First-principles data

potassium gold silver oxide (K₂AuAgO₄) (Amm2) by DFT (PBEsol) -> Debye temperature ΘD from the average sound velocity 221.6 K
CdZn₃S₃Te (Imm2) by Stillinger-Weber (force field) -> Debye temperature ΘD from the average sound velocity 308.0 K
Pd8Ni3Pt (P1) by SevenNet-l3i5 (machine-learned potential) -> Debye temperature ΘD from the average sound velocity 257.4 K
Al₂Si₂SO₅ (Cm) by HSE06 hybrid DFT -> Debye temperature ΘD from the average sound velocity 749.8 K
Mg₅Rh₆Sn intermetallic (Cmmm) by DFT (PBEsol) -> Debye temperature ΘD from the average sound velocity 413.7 K
tin cadmium telluride (Sn₅CdTe₆) (C2/m) by PET-MAD-S 1.6 (machine-learned potential) -> Debye temperature ΘD from the average sound velocity 183.9 K
lithium magnesium zirconium selenide (Li₂MgZrSe₄) (P2/m) by MACE-MPA-0 (machine-learned potential) -> Debye temperature ΘD from the average sound velocity 294.4 K
Pd₃PtZnCd intermetallic (I4/mmm) by DFT (PBEsol) -> Debye temperature ΘD from the average sound velocity 289.0 K
PdAu₃Al₄ intermetallic (Cc) by PET-OMat-S (machine-learned potential) -> Debye temperature ΘD from the average sound velocity 261.6 K
cesium lead bromide (CsPbBr₃) (Cmcm) by DFT (PBEsol) -> Debye temperature ΘD from the average sound velocity 114.5 K
PtPd₅ intermetallic (C2/m) by DFT (PBEsol) -> Debye temperature ΘD from the average sound velocity 284.8 K
CaPtAl4 (Cmcm) by DFT (PBEsol) -> Debye temperature ΘD from the average sound velocity 381.3 K
ordered Ga₀.₅Al₀.₅Sb (Pmn2₁) by PET-OMat-S (machine-learned potential) -> Debye temperature ΘD from the average sound velocity 258.8 K
Cr₁₂GaSn₂ intermetallic (I4/m) by MACE-MPA-0 (machine-learned potential) -> Debye temperature ΘD from the average sound velocity 456.7 K
Ca₂TeCl₂ (P3̄m1) by DFT-LDA -> Debye temperature ΘD from the average sound velocity 270.2 K
Ca₂CdSbBr₃ (P4/mmm) by SevenNet-0 (machine-learned potential) -> Debye temperature ΘD from the average sound velocity 181.0 K